First-principles data

a-InGaZnO (In:Ga:Zn = 3:1:1), O atom (bonded to 2 In, 1 Ga and 1 Zn; 3.76 Å from the defect) at interstitial H (charge +1; as a hydroxyl; nearest metals In at 2.4 Å, Zn at 2.6 Å, In at 2.6 Å, In at 2.9 Å and Ga at 3.0 Å) by LAK on r²SCAN geometries (remark: such values missed their lab check; a learned potential made the glass) => quadrupole coupling C_Q of ¹⁷O -1.99 MHz
amorphous InGaO_x (In/Ga = 3/1), O atom (neighbours In at 2.09 Å (which has 5 O), In at 2.15 Å (6 O), In at 2.15 Å (6 O); 3.99 Å from the defect) at interstitial H (charge -1; as H on metal; nearest metals Ga at 1.6 Å, Ga at 2.9 Å, In at 2.9 Å, In at 3.0 Å and Ga at 3.2 Å) by HSE06 on r²SCAN geometries (remark: such values missed their lab check; a learned potential made the glass; usually not the lowest form at this charge) => quadrupole coupling C_Q of ¹⁷O 1.14 MHz, field-gradient asymmetry η 0.53
a-InGaZnO (In:Ga:Zn = 1:2:1), O atom (bonded to 1 In and 2 Ga; 3.44 Å from the defect) at an O vacancy holding one H (charge -1; as H on metal; the missing O was bonded to 1 In, 1 Ga and 1 Zn; nearest metals Zn at 1.7 Å, Ga at 1.9 Å, In at 2.6 Å, Ga at 3.0 Å and Ga at 3.4 Å) by HSE06 on r²SCAN geometries (remark: such values missed their lab check; a learned potential made the glass; it may ionize in a larger cell; metals trap two of the electrons, and in HSE06 such forms are almost never as stable as charge +1) => quadrupole coupling C_Q of ¹⁷O 5.34 MHz
Ga$_{2}$O$_{3}$ in the amorphous phase, O atom (bonded to 3 Ga; 3.88 Å from the defect) at an O vacancy (charge 0; the missing O was bonded to 4 Ga; nearest metals Ga at 1.2 Å, Ga at 1.7 Å, Ga at 2.2 Å, Ga at 2.5 Å and Ga at 3.5 Å) by r2SCAN (remark: such values missed their lab check; a learned potential made the glass) => quadrupole coupling C_Q of ¹⁷O 4.25 MHz, field-gradient asymmetry η 0.61
amorphous InGaO_x (In/Ga = 2/1), O atom (bonded to 2 In and 1 Ga at 1.93 to 2.16 Å), quenched sample no. 5, free of defects by r2SCAN (remark: such values missed their lab check; a learned potential made the glass) => quadrupole coupling C_Q of ¹⁷O 4.38 MHz, field-gradient asymmetry η 0.35
a-InGaZnO (In:Ga:Zn = 1:4:1), O atom (bonded to 3 Ga; 2.85 Å from the defect) at interstitial H (charge +1; as a hydroxyl; nearest metals Ga at 2.5 Å, Ga at 2.6 Å, Ga at 2.6 Å, Ga at 3.1 Å and Ga at 3.2 Å) by r2SCAN (remark: such values missed their lab check; a learned potential made the glass) => quadrupole coupling C_Q of ¹⁷O 5.01 MHz, field-gradient asymmetry η 0.51
amorphous GaZnO_x (Ga/Zn = 5/1), O atom (bonded to 2 Ga; 2.50 Å from the defect) at an O vacancy (charge +2; the missing O was bonded to 3 Ga; nearest metals Ga at 2.0 Å, Ga at 2.1 Å, Ga at 2.7 Å, Ga at 2.7 Å and Zn at 3.2 Å) by HSE06 on r²SCAN geometries (remark: such values missed their lab check; a learned potential made the glass; the sign means little, as η is near 1) => quadrupole coupling C_Q of ¹⁷O -4.83 MHz
a-InGaZnO (In:Ga:Zn = 2:1:2), O atom (bonded to 2 In and 1 Ga; 2.71 Å from the defect) at interstitial H (charge -1; as a hydroxyl; nearest metals Zn at 2.4 Å, In at 2.5 Å, Zn at 2.6 Å, Zn at 3.0 Å and In at 3.0 Å) by HSE06 on r²SCAN geometries (remark: such values missed their lab check; a learned potential made the glass; it may ionize in a larger cell; metals trap two of the electrons, and in HSE06 such forms are almost never as stable as charge +1; includes a lasting rearrangement of the glass) => quadrupole coupling C_Q of ¹⁷O 5.47 MHz
a-InGaZnO (In:Ga:Zn = 2:1:1), O atom (bonded to 4 In; 3.34 Å from the defect) at an O vacancy holding one H (charge -1; as H on metal; the missing O was bonded to 1 In, 1 Ga and 1 Zn; nearest metals Zn at 1.5 Å, Ga at 1.8 Å, In at 2.0 Å, Ga at 2.7 Å and Zn at 3.5 Å) by LAK on r²SCAN geometries (remark: such values missed their lab check; a learned potential made the glass; the structure isn't a minimum in HSE06; it may ionize in a larger cell; metals trap two of the electrons, and in HSE06 such forms are almost never as stable as charge +1) => quadrupole coupling C_Q of ¹⁷O -0.97 MHz
amorphous InGaZnO$_{4}$ generated with a cooling rate of 3 K/ps, O atom (bonded to 2 Ga and 1 Zn; 2.94 Å from the defect) at an O vacancy holding one H (charge +1; as H on metal; the missing O was bonded to 1 In, 1 Ga and 1 Zn; nearest metals Zn at 1.8 Å, In at 2.0 Å, Ga at 2.5 Å, Ga at 3.3 Å and In at 3.7 Å) by HSE06 on r²SCAN geometries (remark: such values missed their lab check; a learned potential made the glass) => quadrupole coupling C_Q of ¹⁷O -4.90 MHz
amorphous In-Ga-Zn oxide (In:Ga:Zn = 2:1:3), O atom (bonded to 1 In, 1 Ga and 2 Zn; 3.78 Å from the defect) at interstitial H (charge -1; as a hydroxyl; nearest metals Zn at 2.4 Å, Ga at 2.5 Å, Ga at 2.5 Å, Ga at 2.6 Å and Zn at 3.3 Å) by HSE06 on r²SCAN geometries (remark: such values missed their lab check; a learned potential made the glass; metals trap two of the electrons, and in HSE06 such forms are almost never as stable as charge +1; includes a lasting rearrangement of the glass; the sign means little, as η is near 1) => quadrupole coupling C_Q of ¹⁷O -2.34 MHz
amorphous InGaO_x (In/Ga = 1/5), O atom (bonded to 3 Ga; 3.60 Å from the defect) at an O vacancy holding two H (charge +2; as one H on metal and a hydroxyl; the missing O was bonded to 1 In and 2 Ga; nearest metals Ga at 1.8 Å, Ga at 1.9 Å, In at 2.3 Å, Ga at 3.1 Å and Ga at 3.3 Å) by r2SCAN (remark: such values missed their lab check; a learned potential made the glass) => quadrupole coupling C_Q of ¹⁷O 5.13 MHz, field-gradient asymmetry η 0.27
amorphous InGaO_x (In/Ga = 1/2), O atom (bonded to 1 In and 2 Ga at 1.83 to 2.15 Å), quenched sample no. 3, free of defects by HSE06 on r²SCAN geometries (remark: such values missed their lab check; a learned potential made the glass) => quadrupole coupling C_Q of ¹⁷O 6.17 MHz
amorphous GaZnO_x (Ga/Zn = 2/1), O atom (bonded to 2 Ga and 1 Zn; 2.80 Å from the defect) at interstitial H (charge -1; as a hydroxyl; nearest metals Ga at 2.4 Å, Zn at 2.5 Å, Ga at 2.7 Å, Zn at 2.8 Å and Ga at 2.9 Å) by r2SCAN (remark: such values missed their lab check; a learned potential made the glass; metals trap two of the electrons; includes a lasting rearrangement of the glass) => quadrupole coupling C_Q of ¹⁷O 4.68 MHz, field-gradient asymmetry η 0.80
amorphous InZnO_x (In/Zn = 1/3), O atom (bonded to 4 Zn; 3.71 Å from the defect) at interstitial H (charge -1; as a hydroxyl; nearest metals Zn at 2.3 Å, Zn at 2.5 Å, Zn at 2.7 Å, In at 2.7 Å and In at 2.7 Å) by LAK on r²SCAN geometries (remark: such values missed their lab check; a learned potential made the glass; it may ionize in a larger cell; metals trap two of the electrons, and in HSE06 such forms are almost never as stable as charge +1) => quadrupole coupling C_Q of ¹⁷O 3.24 MHz
amorphous InZnO_x (In/Zn = 2/1), O atom (of a hydroxyl; neighbours In at 2.22 Å (which has 6 O), In at 2.25 Å (6 O), In at 2.37 Å (6 O); H at 0.983 Å; 0.98 Å from the defect) at interstitial H (charge +1; as a hydroxyl; nearest metals In at 2.7 Å, In at 2.8 Å, Zn at 2.8 Å, In at 2.9 Å and In at 3.1 Å) by r2SCAN (remark: such values missed their lab check; a learned potential made the glass) => quadrupole coupling C_Q of ¹⁷O -5.81 MHz, field-gradient asymmetry η 0.56
amorphous GaZnO_x (Ga/Zn = 1/1), O atom (bonded to 2 Ga and 1 Zn; 3.99 Å from the defect) at interstitial H (charge -1; as H on metal; nearest metals Zn at 1.6 Å, Zn at 1.6 Å, Ga at 2.7 Å, Ga at 3.0 Å and Ga at 3.4 Å) by HSE06 on r²SCAN geometries (remark: such values missed their lab check; a learned potential made the glass; usually not the lowest form at this charge; includes a lasting rearrangement of the glass) => quadrupole coupling C_Q of ¹⁷O 5.42 MHz
amorphous In-Ga-Zn oxide (In:Ga:Zn = 2:3:1), O atom (of a hydroxyl; neighbours Ga at 1.91 Å (which has 4 O), In at 2.29 Å (6 O), In at 2.52 Å (4 O); H at 0.997 Å; 1.0 Å from the defect) at interstitial H (charge -1; as a hydroxyl; nearest metals Ga at 2.3 Å, Ga at 2.3 Å, Ga at 2.7 Å, In at 2.8 Å and In at 2.9 Å) by LAK on r²SCAN geometries (remark: such values missed their lab check; a learned potential made the glass; metals trap two of the electrons, and in HSE06 such forms are almost never as stable as charge +1; the sign means little, as η is near 1) => quadrupole coupling C_Q of ¹⁷O -5.11 MHz, field-gradient asymmetry η 0.86
amorphous In-Zn oxide (In:Zn = 1:5), O atom (bonded to 2 In and 2 Zn at 1.98 to 2.40 Å), defect-free, quenched sample 6 by r2SCAN (remark: such values missed their lab check; a learned potential made the glass) => quadrupole coupling C_Q of ¹⁷O 2.83 MHz, field-gradient asymmetry η 0.53
amorphous InZnO_x (In/Zn = 5/1), O atom (bonded to 3 In at 2.03 to 2.11 Å), quenched sample no. 5, free of defects by r2SCAN (remark: such values missed their lab check; a learned potential made the glass) => quadrupole coupling C_Q of ¹⁷O 2.78 MHz, field-gradient asymmetry η 0.31
amorphous In-Ga-Zn oxide (In:Ga:Zn = 5:1:3), O atom (bonded to 1 In, 1 Ga and 2 Zn; 3.05 Å from the defect) at an O vacancy with one H 3.0 Å away (charge -1; as H on metal; the missing O was bonded to 1 Ga and 2 Zn; the metals nearest to the vacant site are Ga at 1.6 Å, Zn at 1.7 Å, Zn at 2.0 Å, Zn at 3.0 Å and Zn at 3.2 Å) by r2SCAN (remark: such values missed their lab check; a learned potential made the glass; it may ionize in a larger cell; metals trap two of the electrons, and in HSE06 such forms are almost never as stable as charge +1) => quadrupole coupling C_Q of ¹⁷O 2.26 MHz, field-gradient asymmetry η 0.76
a-InGaZnO (In:Ga:Zn = 1:3:6), O atom (bonded to 2 In and 2 Zn; 3.77 Å from the defect) at an O vacancy with one H 4.0 Å away (charge -1; as H on metal; the missing O was bonded to 2 Ga and 2 Zn; the metals nearest to the vacant site are Ga at 1.3 Å, Zn at 1.8 Å, Zn at 2.0 Å, Zn at 3.1 Å and Ga at 3.6 Å) by LAK on r²SCAN geometries (remark: such values missed their lab check; a learned potential made the glass; metals trap two of the electrons, and in HSE06 such forms are almost never as stable as charge +1; includes a lasting rearrangement of the glass) => quadrupole coupling C_Q of ¹⁷O 2.97 MHz
amorphous GaZnO_x (Ga/Zn = 1/2), O atom (bonded to 1 Ga and 3 Zn; 3.06 Å from the defect) at an O vacancy holding one H (charge -1; as H on metal; the missing O was bonded to 1 Ga and 2 Zn; nearest metals Zn at 1.3 Å, Zn at 2.0 Å, Ga at 2.7 Å, Ga at 3.2 Å and Ga at 3.4 Å) by LAK on r²SCAN geometries (remark: such values missed their lab check; a learned potential made the glass; metals trap two of the electrons, and in HSE06 such forms are almost never as stable as charge +1; the sign means little, as η is near 1) => quadrupole coupling C_Q of ¹⁷O 1.12 MHz
amorphous Ga-Zn oxide (Ga:Zn = 1:5), O atom (bonded to 4 Zn; 3.39 Å from the defect) at an O vacancy (charge +2; the missing O was bonded to 1 Ga and 3 Zn; nearest metals Zn at 1.8 Å, Zn at 2.1 Å, Zn at 2.3 Å, Ga at 2.5 Å and Zn at 3.2 Å) by r2SCAN (remark: such values missed their lab check; a learned potential made the glass) => quadrupole coupling C_Q of ¹⁷O 1.53 MHz, field-gradient asymmetry η 0.32
amorphous In-Ga oxide (In:Ga = 1:1), O atom (bonded to 3 Ga; 3.17 Å from the defect) at an O vacancy (charge 0; the missing O was bonded to 3 In and 1 Ga; nearest metals Ga at 1.5 Å, In at 2.0 Å, In at 2.4 Å, In at 2.5 Å and Ga at 3.5 Å) by HSE06 on r²SCAN geometries (remark: such values missed their lab check; a learned potential made the glass) => quadrupole coupling C_Q of ¹⁷O 4.20 MHz
amorphous In-Zn oxide (In:Zn = 1:2), O atom (bonded to 2 In and 2 Zn; to 2 In and 1 Zn without the defect; 3.24 Å from the defect) at interstitial H (charge -1; as a hydroxyl; nearest metals Zn at 2.5 Å, Zn at 2.7 Å, In at 2.8 Å, Zn at 2.8 Å and In at 3.1 Å) by LAK on r²SCAN geometries (remark: such values missed their lab check; a learned potential made the glass; it may ionize in a larger cell; metals trap two of the electrons, and in HSE06 such forms are almost never as stable as charge +1; includes a lasting rearrangement of the glass) => quadrupole coupling C_Q of ¹⁷O -2.46 MHz
amorphous InZnO_x (In/Zn = 1/1), O atom (bonded to 2 In and 2 Zn; 3.27 Å from the defect) at an O vacancy holding one H (charge +1; as H on metal; the missing O was bonded to 1 In and 2 Zn; nearest metals Zn at 1.7 Å, Zn at 1.9 Å, In at 2.2 Å, Zn at 3.3 Å and Zn at 3.5 Å) by HSE06 on r²SCAN geometries (remark: such values missed their lab check; a learned potential made the glass) => quadrupole coupling C_Q of ¹⁷O -1.84 MHz
amorphous In2O3, O atom (neighbours In at 2.08 Å (which has 5 O), In at 2.13 Å (5 O), In at 2.15 Å (6 O), In at 2.46 Å (6 O); 3.92 Å from the defect) at interstitial H (charge -1; as H on metal; nearest metals In at 2.1 Å, In at 2.2 Å, In at 2.4 Å, In at 2.5 Å and In at 3.2 Å) by r2SCAN (remark: such values missed their lab check; a learned potential made the glass; usually not the lowest form at this charge; includes a lasting rearrangement of the glass) => quadrupole coupling C_Q of ¹⁷O 3.14 MHz, field-gradient asymmetry η 0.53
a-InGaZnO (In:Ga:Zn = 1:3:2), O atom (bonded to 1 In and 2 Ga; 2.84 Å from the defect) at an O vacancy holding one H (charge +1; as H on metal; the missing O was bonded to 2 Ga and 2 Zn; nearest metals Zn at 1.7 Å, Ga at 1.9 Å, Ga at 2.3 Å, Zn at 2.4 Å and Ga at 3.4 Å) by r2SCAN (remark: such values missed their lab check; a learned potential made the glass) => quadrupole coupling C_Q of ¹⁷O 5.06 MHz, field-gradient asymmetry η 0.57
a-InGaZnO (In:Ga:Zn = 10:1:1), O atom (bonded to 4 In; 3.02 Å from the defect) at interstitial H (charge -1; as a hydroxyl; nearest metals In at 2.6 Å, In at 2.6 Å, In at 2.7 Å, In at 2.8 Å and In at 3.1 Å) by LAK on r²SCAN geometries (remark: such values missed their lab check; a learned potential made the glass; it may ionize in a larger cell; metals trap two of the electrons, and in HSE06 such forms are almost never as stable as charge +1; the sign means little, as η is near 1) => quadrupole coupling C_Q of ¹⁷O 1.67 MHz